When TaPt6Ga (space group No. 123) is calculated with r2SCAN meta-GGA, the density of states within about 0.4 eV of the Fermi level is 0.280 states/eV per atom.
When Nb3Si2 (space group No. 127) is calculated with DFT-LDA (remark: doubtful: the average over energy may be far from the value at the Fermi level itself, and can even change the other way), the density of states within about 0.4 eV of the Fermi level is 0.602 states/eV per atom.
We ran vdW-DF2 on LaAuGa2 (space group Cmcm) and found that its density of states within about 0.4 eV of the Fermi level is 0.537 states/eV per atom.
We ran HSE03 on a neutral Ta-on-Nb antisite defect in TiTa2NbC4 (space group No. 123) (32-atom cell) and found that its density of states within about 0.4 eV of the Fermi level is 0.272 states/eV per atom.